Computed values

We ran r²SCAN+rVV10 on a free-standing HfO₂ slab (parent phase: antipolar orthorhombic Pbca, orientation: (100), cation layers: 6) (indexed in a 10.0 × 5.2 × 5.0 Å basis, double-sided replacement of oxygen with NH, 1 per side per 26 Å² cell) (remark: not checked against measurements; sensitive to the arrangement of H) and found that its magnitude of the difference between its faces' vacuum levels is 0.01 eV and its change in ionisation energy from the bare film (from the bulk band edge, mean of both faces) is -0.86 eV. We ran HSE06 on r²SCAN+rVV10 geometries on a freestanding ZrO₂ membrane with (100) faces and 6 cation layers, derived from the monoclinic P21/c polymorph (1 substitutional (NH)_O per 28 Å² of each surface) (remark: not checked against measurements; sensitive to the arrangement of H) and found that its magnitude of the difference between its faces' vacuum levels is 0.00 eV and its change in ionisation energy from the bare film (from the bulk band edge, mean of both faces) is -1.50 eV.